First-principles data

MgBeSi2 [P42/nmc], (201) surface by r2SCAN => work function Φ 3.6 eV
N3Sc2V [C2/m] by r2SCAN => bulk modulus B 224 GPa
GeO6Si2 [P4_2/mnm] by r2SCAN => net magnetization 0.0 μB/atom
AgRuO3 [R-3] by r2SCAN => largest atom-resolved magnetic moment 1.34 Bohr magnetons, μ_0M_s 0.00 T, FM stabilisation energy against the most favourable competing order -132.4 meV per magnetic atom
AgFeNiO5Ti [Pmn2_1] by r2SCAN+U => calculated Eg 1.1 eV
Bi2FeMoO7 [Cc] by HSE06 => calculated minimum direct band gap 1.57 eV
Hg3Pd4Te2 [P-4m2] by r2SCAN+rVV10 => net magnetization 0.0 μB/atom
Sr2MoO4 [Cmce] by r2SCAN+U => E_form -2.8 eV/atom
NiGa2Sb3 [P3m1] by r2SCAN+rVV10 => E_form -0.2 eV/atom
GeO4Sn2 [P4_2/mbc] by r2SCAN+rVV10 => mean atomic volume 14 Å3/atom
MnN2Ti2 [P4/nmm], double counting: fixed, bands: r2scan, kelvin: 600 by r2SCAN+DMFT at 600 K with a fixed double counting => magnetic-ion share of the DMFT DOS at the gap edge where that share is smaller (0 if gapless or if a wide band sets the gap) 0.00 %
CuSc2TaN4 [Pbca] by r2SCAN => E_form -1.5 eV/atom